Computed values

At the RPBE level, a (001) slab of magnesium copper germanide (MgCuGe) [P4/nmm] shows a DFT-RPBE H2 dissociation barrier starting from the gas-phase molecule of 1.10 eV, a H2 dissociation TS energy (RPBE) of 1.10 eV and a RPBE energy of H2 fragments coadsorbed on neighboring sites of 0.65 eV. At the r2SCAN meta-GGA level, BaHf(BO3)2 [R-3] shows a formation energy of -3.21 eV atom⁻¹. At the r2SCAN meta-GGA level, LiI·H2O [Cmcm] shows an E_ST(h⁺) of 0.63 eV and a separation between the STH level and the top of the valence band of 1.81 eV. According to r2SCAN+rVV10, intermetallic Ti2RuPd(110) surface [Fm-3m] has a WF of 4.34 eV.